First-principles data

Task: estimate the DFT-r2SCAN result for a small electron polaron in Sn₂Na₃ClF₆ in R3̄c.
Answer: polaron binding energy 0.79 eV, trap level below the conduction band edge 2.06 eV and energy cost of the lattice distortion 1.27 eV